Simulation summary

When Nd2HoIn3Te6 (neodymium holmium indium telluride) [C2/m] is calculated with r²SCAN+rVV10, the total DOS at the Fermi energy calculated with SOC is 0.03 per eV per atom.
When La2Ni4Ge3Sb [P-4m2] is calculated with DFT (r2SCAN), the total DOS at the Fermi energy calculated with SOC is 0.59 per eV per atom.
When InSn4Te5 (indium tin telluride) [R-3m] is calculated with r²SCAN+rVV10, the total DOS at the Fermi energy calculated with SOC is 0.30 per eV per atom.
When intermetallic VRhIr6 [P4/mmm] is calculated with DFT (r2SCAN), the total DOS at the Fermi energy calculated with SOC is 0.84 per eV per atom and the atomisation energy per atom including spin-orbit effects is 6.30 eV/atom.
We ran DFT (r2SCAN) on intermetallic Ti2CrPt9 [P4/mmm] and found that its total DOS at the Fermi energy calculated with SOC is 0.69 per eV per atom and its atomisation energy per atom including spin-orbit effects is 5.65 eV/atom.
We ran DFT (r2SCAN) on LaHfTaIr2 [I-4m2] and found that its total DOS at the Fermi energy calculated with SOC is 0.58 per eV per atom and its atomisation energy per atom including spin-orbit effects is 6.85 eV/atom.
When Fe3SnGe (iron tin germanide) [R-3m] is calculated with DFT (r2SCAN), the total DOS at the Fermi energy calculated with SOC is 0.62 per eV per atom.
When Ag6PaCl12 (silver protactinium chloride) [R-3] is calculated with r²SCAN+rVV10, the total DOS at the Fermi energy calculated with SOC is 0.48 per eV per atom.
We ran DFT (r2SCAN) on Ca11Au4Sn9 [Cmmm] and found that its total DOS at the Fermi energy calculated with SOC is 0.37 per eV per atom.
When Sc4AuCSb [Cmcm] is calculated with DFT (r2SCAN), the total DOS at the Fermi energy calculated with SOC is 0.47 per eV per atom.
When intermetallic Zr5Ni2Pt [I4/mcm] is calculated with DFT (r2SCAN), the total DOS at the Fermi energy calculated with SOC is 1.09 per eV per atom and the atomisation energy per atom including spin-orbit effects is 5.78 eV/atom.
We ran DFT (r2SCAN) on intermetallic ZrMn6GaSn5 [P-6m2] and found that its total DOS at the Fermi energy calculated with SOC is 0.56 per eV per atom.